Simulation summary

| compound | system | method | binding energy of the two layers [J/m²] |
|---|---|---|---|
| MoSe2 | 2D sheet, bilayer, 180° twist, Se on top of Se | MACE-MPA-0+D3(BJ) (machine-learned potential) | 0.312 |
| WS2 | sheet, two layers, parallel, S over W | SevenNet-l3i5+D3(BJ) (machine-learned potential) | 0.552 |
| BiSbSeTe2 | sheet, two layers, parallel, Te over Sb | r2SCAN+D3(BJ) | 0.294 |
| Se2W | 2D sheet, two monolayers in the same orientation, selenium above selenium | PBE+D3(BJ) | 0.375 |
| InGaS2 | sheet, two layers, parallel, S over In | PET-OMat-S+D3(BJ) (machine-learned potential) | 0.287 |
| GaInSSe | 2D sheet, parallel bilayer, S-on-Se stacking | PBE+D3(BJ) | 0.188 |
| S2Sn | 2D sheet, bilayer, 0° twist, S over deeper-lying S | MACE-MPA-0+D3(BJ) (machine-learned potential) | 0.402 |
| PtSe2 | sheet, two layers, parallel, Se over Pt | PBE+D3(BJ) | 0.444 |